Calculated properties

crystal, symmetry, method, result, observed
Ta7MoN8, P-6, DFT-r2SCAN, crystal density 13.54 g/cm^3; energy relative to competing phases 52 meV atom⁻¹; crystal binding energy relative to isolated atoms 7.43 eV atom⁻¹; density of states at the Fermi level 0.24 per eV per atom, -
NaAcTe2, R-3m, r²SCAN+rVV10, crystal density 5.77 g/cm^3; energy relative to competing phases -18 meV atom⁻¹; crystal binding energy relative to isolated atoms 4.13 eV atom⁻¹, -
CoNi, P-6m2, DFT-r2SCAN, crystal density 9.22 g/cm^3; energy relative to competing phases 31 meV atom⁻¹; crystal binding energy relative to isolated atoms 4.68 eV atom⁻¹; density of states at the Fermi level 0.92 per eV per atom, -
Mn6VSi11O30, P1, r²SCAN+U, crystal density 4.12 g/cm^3; energy relative to competing phases 96 meV atom⁻¹, -
NiIrGe2, C2/m, DFT-r2SCAN, crystal density 11.18 g/cm^3; energy relative to competing phases 94 meV atom⁻¹; crystal binding energy relative to isolated atoms 5.15 eV atom⁻¹; density of states at the Fermi level 0.39 per eV per atom, -
SrZr2RuSb, P4/nmm, DFT-r2SCAN, crystal density 6.54 g/cm^3; energy relative to competing phases 89 meV atom⁻¹; crystal binding energy relative to isolated atoms 5.18 eV atom⁻¹; density of states at the Fermi level 0.41 per eV per atom, -
Mn6Co5Ga, Cmmm, DFT-r2SCAN, crystal density 7.82 g/cm^3; energy relative to competing phases 26 meV atom⁻¹; crystal binding energy relative to isolated atoms 4.01 eV atom⁻¹; density of states at the Fermi level 0.39 per eV per atom, -
columbite-type NiNb2O6, -, DFT-r2SCAN, crystal density 5.65 g/cm^3; energy relative to competing phases -39 meV atom⁻¹; crystal binding energy relative to isolated atoms 6.39 eV atom⁻¹, -
Sr2InSbO6, P21/c, DFT-r2SCAN, crystal density 6.30 g/cm^3; energy relative to competing phases -45 meV atom⁻¹; crystal binding energy relative to isolated atoms 4.98 eV atom⁻¹, "Sr2InSbO6 (cubic, Fm-3m): density = 6.34 g/cm³"
TaWSe4, P-3m1, rVV10, crystal density 8.52 g/cm^3; energy relative to competing phases 26 meV atom⁻¹; density of states at the Fermi level 0.30 per eV per atom, "W0.50Ta0.50Se2 (alloy, CdCl2 type, R-3m): density = 8.999 g/cm³ (powder, X-ray density)"
CoPd2, P4/nmm, DFT-r2SCAN, crystal density 10.98 g/cm^3; energy relative to competing phases 24 meV atom⁻¹; crystal binding energy relative to isolated atoms 4.29 eV atom⁻¹; density of states at the Fermi level 0.97 per eV per atom, -
CdI2-type MnI2, -, r²SCAN+rVV10, crystal density 5.09 g/cm^3; energy relative to competing phases -313 meV atom⁻¹; crystal binding energy relative to isolated atoms 2.91 eV atom⁻¹, "density = 5.04 g/cm³ (CdI2 type, from neutron lattice constants), cohesive energy = 2.64 eV per atom (heats of formation)"